[PBEsol on r²SCAN geometries] monoclinic HfO2(010) between W(110) electrodes, mean line of the regular Hf atoms 3 to 5.5 Å from the metal in the monoclinic HfO2(010) in a stack (remark: one small model of the interface; the frozen core made Hf's shifts 21% too large in test molecules): standard deviation of the site-resolved initial-state Hf 4f XPS shifts = 0.19 eV
[PBEsol on r²SCAN geometries] slab of orthorhombic Hf0.5Zr0.5O2 between the (001) faces of two tungsten electrodes, mean line of the regular Hf atoms 3 to 5.5 Å from the metal in the orthorhombic Hf0.5Zr0.5O2 in a stack (remark: one small model of the interface; the frozen core made Hf's shifts 21% too large in test molecules): standard deviation of the site-resolved initial-state Hf 4f XPS shifts = 0.29 eV